First-principles data

[HSE06] Sc(CN2)Cl (space group Pmma): theoretical E_g^dir = 3.84 eV